First-principles data

WSiC2 [P63mc]
functional: DFT-PBEsol
volume: 11.5 Å3/atom